Simulation summary

| Crystal | Symmetry | Theory | Remark | Reflectance R at λ = 589 nm [%] | Refractive index n (λ = 589 nm) | Extinction coefficient κ (λ = 589 nm) | Refractive index n (λ = 193 nm) | Extinction coefficient κ (λ = 193 nm) |
|---|---|---|---|---|---|---|---|---|
| W3ReO12 | I4mm | PBEsol | doubtful: two programs disagree under PBEsol | 22.44 | 2.769 | 0.276 | 1.373 | 0.915 |